BaFeN2 (Cmce) by r2SCAN -> rms displacement at 298 K (N, a) 0.103 Å, rms displacement at 298 K (N, b) 0.119 Å, rms displacement at 298 K (N, c) 0.098 Å
triclinic Rb2Zn(H2P2O7)2·2H2O (P-1) by r2SCAN -> rms displacement at 298 K (O, a) 0.140 Å, rms displacement at 298 K (O, b) 0.150 Å, rms displacement at 298 K (O, c) 0.131 Å